NiAs-type MgSe [P63/mmc]
functional: HSE06
calculated E$_g$ (direct): 3.38 eV
calculated band gap with SOC: 3.21 eV
calculated minimum direct band gap with spin-orbit coupling: 3.24 eV
experiment: MgSe (zinc blende, F-43m): band gap 4.05 eV (300 K); MgSe (zincblende, F-43m): band gap 4.0 eV